Simulation summary

Formula, Symmetry, System, Theory, Remark, Result, lab value
TmZrPtAgSn2, "R3m, No. 160", -, r2SCAN+rVV10, -, incompressibility 113 GPa, -
RuRhAl2, "Fm-3m, No. 225", -, PBEsol, -, magnetic moment 0.00 μB per atom, -
LaSmTa2O8, "P2, No. 3", -, r2SCAN, -, G-modulus 69 GPa; elastic modulus 180 GPa, -
(103)-oriented AgCuHgSnTe4 surface, "I-4, No. 82", -, r2SCAN+rVV10, -, surface energy per unit area 0.46 J m⁻², -
Y3InN3, P4/mmm, -, r2SCAN, -, magnetic moment 0.00 μB per atom, -
Cs2CdSn, "Cmcm, No. 63", -, G₀W₀@r2SCAN, -, electron energy at the onset of rapid impact ionization from G0W0 2.7 eV; onset of fast hole impact ionization (II) in one-shot GW 2.4 eV; G0W0 quasiparticle lifetime of electrons 15 eV above the conduction band minimum 0.51 fs; computed G0W0 band gap used for the impact ionization rates 0.72 eV, -
KZnAlS3, "Cc, No. 9", -, "r2SCAN, of the electrons alone, at long wavelengths", -, birefringence magnitude 0.043; index of refraction (n) 2.040, -
GeSi3, I-42d, -, r2SCAN, -, formation energy from the elements 0.01 eV atom⁻¹, -
(10-14)-oriented ScTi3Mo2C6 surface, "R-3m, No. 166", -, r2SCAN, -, workfunction 3.83 eV, -
Sr2MgNiMn4O12, "C2/m, No. 12", -, r2SCAN, the magnetic order is undecided, maximum magnetic moment on an individual atom 2.54 μ_B; saturation magnetization 0.09 T; energy change from FM to the most stable non-FM ordering -17 meV per magnetic atom, -
Pd6BH3, P31m, -, r2SCAN, -, D_calc 9.90 g/cc; energy above the convex hull of competing phases 28 meV per atom; cohesive energy 3.92 eV atom⁻¹; N(EF) 0.25 per eV per atom, -
(10-17)-oriented SrPd2Sn surface, "R-3m, No. 166", -, PBEsol, -, surface energy per unit area 0.88 J m⁻², -
NbC8, "P6/mmm, No. 191", -, PBEsol with the coupling to phonons, -, linear specific heat coefficient 11.32 mJ/(mol K²), -
TaBeB, "P6_3/mmc, No. 194", spin-orbit: if heavy, "the Boltzmann equation for a metal (r2SCAN, scaled by Ziman's formula, with PBEsol's spin-orbit correction)", -, "ρph(77 K) from Ziman's formula (r2SCAN, with any SOC correction) 1.34 micro-ohm cm", -
WO3, "R3, No. 146", -, r2SCAN+U, -, formation energy from the elements -2.17 eV atom⁻¹, "WO3 (P21/c): formation enthalpy = -201.45 kcal/mol (298 K, yellow form)"
TiTaO4, "I4_1md, No. 109", -, r2SCAN+U, -, maximum magnetic moment on an individual atom 0.68 μ_B; saturation magnetization 0.00 T; energy change from FM to the most stable non-FM ordering -2 meV per magnetic atom, -